Simulation summary

DFT-r2SCAN predicts that the S-H pair (S_P–H_i) in gallium monophosphide (GaP) (net charge 0 e) (remark: such values missed their lab check, which had only other elements; one k-point can split like atoms by about 0.3 eV) has an initial-state P 2p core-level binding energy shift relative to the pristine crystal for an atom 4.5 Å from the defect center (higher value of 2 inequivalent site types at that distance) of 0.08 eV and an initial-state chemical shift of the phosphorus 2p binding energy for one atom 6.0 Å from the centre of the defect, referenced to the perfect lattice of -0.12 eV.